First-principles data

Q: What does MACE-MPA-0 (machine-learned potential) give for Ga₄B₂As₃Sb₃ (P3m1, No. 156)?
A: The single-crystal elastic constant C44 is 25.02 GPa, the ν_VRH is 0.329, the hardness (Vickers, empirical estimate) is 3.507 GPa, the aggregate compressional wave velocity VP is 4.129 km s⁻¹, the polycrystalline transverse sound velocity is 2.086 km s⁻¹ and the elastic Debye temperature θD is 244.5 K.

Task: estimate the MACE-MPA-0 (machine-learned potential) result for CrReNi₈ (P4/m, No. 83).
Answer: single-crystal elastic constant C44 146.8 GPa, ν_VRH 0.287, aggregate compressional wave velocity VP 5.988 km s⁻¹, polycrystalline transverse sound velocity 3.271 km s⁻¹ and elastic Debye temperature θD 482.4 K

Task: estimate the SevenNet-0 (machine-learned potential) result for K₂Ca₂SbBi (P4mm, No. 99).
Answer: single-crystal elastic constant C44 5.46 GPa, ν_VRH 0.325, aggregate compressional wave velocity VP 2.736 km s⁻¹, polycrystalline transverse sound velocity 1.395 km s⁻¹ and elastic Debye temperature θD 135.2 K

Task: estimate the EAM (force field) result for MoAl₃Cu₂ (P4/mmm, No. 123) (remark: doubtful: it relaxed to a cell whose proportions differ from the given one's by over 8%).
Answer: single-crystal elastic constant C44 48.03 GPa, ν_VRH 0.358, aggregate compressional wave velocity VP 5.277 km s⁻¹, polycrystalline transverse sound velocity 2.480 km s⁻¹ and elastic Debye temperature θD 332.9 K

Task: estimate the MACE-MPA-0 (machine-learned potential) result for ZrTiCSe (P6̄m2, No. 187).
Answer: single-crystal elastic constant C44 96.20 GPa, ν_VRH 0.248, aggregate compressional wave velocity VP 6.526 km s⁻¹, polycrystalline transverse sound velocity 3.776 km s⁻¹ and elastic Debye temperature θD 505.1 K

Q: What does SevenNet-0 (machine-learned potential) give for Hf4GaP (I422)?
A: The single-crystal elastic constant C44 is 57.09 GPa, the ν_VRH is 0.358, the aggregate compressional wave velocity VP is 4.141 km s⁻¹, the polycrystalline transverse sound velocity is 1.948 km s⁻¹ and the elastic Debye temperature θD is 245.2 K.

Task: estimate the SevenNet-0 (machine-learned potential) result for BaVNiP₂ (I4̄m2, No. 119).
Answer: single-crystal elastic constant C44 33.14 GPa, ν_VRH 0.332, aggregate compressional wave velocity VP 4.917 km s⁻¹, polycrystalline transverse sound velocity 2.465 km s⁻¹ and elastic Debye temperature θD 306.9 K

Task: estimate the PET-MAD-S 1.6 (machine-learned potential) result for RuCuZn (P4/nmm, No. 129).
Answer: single-crystal elastic constant C44 117.7 GPa, ν_VRH 0.313, aggregate compressional wave velocity VP 4.946 km s⁻¹, polycrystalline transverse sound velocity 2.581 km s⁻¹ and elastic Debye temperature θD 367.1 K

Task: estimate the GGA-PBEsol result for CaLaCdCu (F-43m).
Answer: single-crystal elastic constant C44 24.77 GPa, ν_VRH 0.311, aggregate compressional wave velocity VP 3.639 km s⁻¹, polycrystalline transverse sound velocity 1.907 km s⁻¹ and elastic Debye temperature θD 216.6 K

Task: estimate the SevenNet-l3i5 (machine-learned potential) result for LuAlSi₂ (P3̄m1, No. 164).
Answer: single-crystal elastic constant C44 31.27 GPa, ν_VRH 0.409, aggregate compressional wave velocity VP 4.373 km s⁻¹, polycrystalline transverse sound velocity 1.714 km s⁻¹ and elastic Debye temperature θD 216.1 K

Q: What does PBEsol+D3(BJ) give for SrAl₂P₂ (R3̄m, No. 166)?
A: The single-crystal elastic constant C44 is 40.98 GPa, the ν_VRH is 0.242, the aggregate compressional wave velocity VP is 6.435 km s⁻¹, the polycrystalline transverse sound velocity is 3.752 km s⁻¹ and the elastic Debye temperature θD is 443.1 K.

Q: What does EAM (force field) give for Mg2PdAl (P63/mmc)?
A: The single-crystal elastic constant C44 is 18.88 GPa, the ν_VRH is 0.367, the aggregate compressional wave velocity VP is 4.760 km s⁻¹, the polycrystalline transverse sound velocity is 2.183 km s⁻¹ and the elastic Debye temperature θD is 269.5 K.

Task: estimate the PET-OMat-S (machine-learned potential) result for Sn₄PbSi₃ (R3m, No. 160).
Answer: single-crystal elastic constant C44 20.14 GPa, ν_VRH 0.283, aggregate compressional wave velocity VP 3.736 km s⁻¹, polycrystalline transverse sound velocity 2.055 km s⁻¹ and elastic Debye temperature θD 217.6 K

Task: estimate the PET-OMAD-S (machine-learned potential) result for BeCu2Br4 (I-42m).
Answer: single-crystal elastic constant C44 19.96 GPa, ν_VRH 0.306, aggregate compressional wave velocity VP 3.135 km s⁻¹, polycrystalline transverse sound velocity 1.657 km s⁻¹ and elastic Debye temperature θD 193.9 K

Q: What does PET-MAD-S 1.6 (machine-learned potential) give for HfMo₅ (P4/mmm, No. 123)?
A: The single-crystal elastic constant C44 is 89.15 GPa, the ν_VRH is 0.268, the aggregate compressional wave velocity VP is 5.228 km s⁻¹, the polycrystalline transverse sound velocity is 2.941 km s⁻¹ and the elastic Debye temperature θD is 382.3 K.

Task: estimate the PET-OMAD-S+D3(BJ) (machine-learned potential) result for LiAgGa₂Se₄ (I4̄2m, No. 121).
Answer: single-crystal elastic constant C44 16.62 GPa, ν_VRH 0.356, aggregate compressional wave velocity VP 3.740 km s⁻¹, polycrystalline transverse sound velocity 1.770 km s⁻¹ and elastic Debye temperature θD 209.8 K